| compound | space group | system | functional | remark | ¹⁷⁷Hf isotropic hyperfine parameter a<sub>iso</sub> [MHz] | axial part (A∥ − A<sub>iso</sub>)/2 of the ¹⁷⁷Hf hyperfine tensor [MHz] |
|---|---|---|---|---|---|---|
| HfO2 | Pca21 | Sr on Hf's site next to interstitial H, charge 0, spin 1/2, about C1 symmetry, nucleus: Hf with 7 O at 2.01 to 2.26 Å, 2.08 Å from the atom with the most spin | PBEsol on HSE06 geometries | this charge is never the stable one; the electron may be partly the host's own; the isotropic part lacks core polarization | -18.9 | -0.68 |